Simulation summary

compound; symmetry; case; theory; remark; result
(11-1)-oriented InRuO4 surface; P2/c, #13; -; RPBE; -; adsorption energy of H by RPBE -0.97 eV
Cu3InBi2; Cmcm; (021) surface; RPBE; relaxed again to a volume 9% larger than its try's; "adsorption energy of H by RPBE 0.23 eV; adsorption energy of S by RPBE -0.63 eV; adsorption energy of H less that of S by RPBE 0.86 eV"
tetragonal Mn2B; I4/mcm; (211) surface; RPBE; -; "adsorption energy of H by RPBE -0.64 eV; adsorption energy of OH by RPBE -0.67 eV; adsorption energy of H less that of OH by RPBE 0.03 eV"
(010)-oriented NbRu6Ga5 surface; Cmmm, #65; -; RPBE; -; "adsorption energy of H by RPBE -0.35 eV; adsorption energy of S by RPBE -1.474 eV; adsorption energy of H less that of S by RPBE 1.12 eV"
(211)-oriented Pu4Ru7Ge6 surface; Im-3m, #229; -; RPBE; -; adsorption energy of H by RPBE -0.46 eV
WMo2NiB3; Cmcm; (130) surface; RPBE; -; "adsorption energy of H by RPBE -0.84 eV; adsorption energy of N by RPBE -1.65 eV; adsorption energy of H less that of N by RPBE 0.808 eV"
Ag2HgSnSe2S2; C2; (100) surface; RPBE; relaxed again to a volume 11% larger than its try's; adsorption energy of H by RPBE 0.54 eV
(001)-oriented Rh3SnB surface; P4/mbm, #127; -; RPBE; -; adsorption energy of H by RPBE -0.259 eV
(100)-oriented rock-salt manganese mononitride surface; Fm-3m, #225; -; RPBE; -; "adsorption energy of H by RPBE 0.07 eV; adsorption energy of OH by RPBE 0.49 eV; adsorption energy of H less that of OH by RPBE -0.43 eV"
(310)-oriented FeCo4 surface; I4/m, #87; -; RPBE; -; "adsorption energy of H by RPBE -0.41 eV; adsorption energy of Cl by RPBE -1.27 eV; adsorption energy of H less that of Cl by RPBE 0.86 eV"
Ag4SnSe5; P2_1/c, #14; -; RPBE; relaxed again to an a axis 12% longer than its try's; adsorption energy of H by RPBE -0.22 eV
Cu54Au11; P-6; (10-10) surface; RPBE; -; "adsorption energy of H by RPBE -0.20 eV; adsorption energy of OH by RPBE -0.21 eV; adsorption energy of H less that of OH by RPBE 0.01 eV"